| Crystal | Space group | System | Theory | Remark | Highest Γ-point phonon frequency [cm^-1] |
|---|---|---|---|---|---|
| In4NSb3 | Amm2 | - | PET-MAD-S 1.6 (machine-learned potential) | without LO-TO splitting | 442 |
| SnTe | R-3m | +0.75% isotropic strain within the (0001) plane | r2SCAN+rVV10 | without LO-TO splitting | 168 |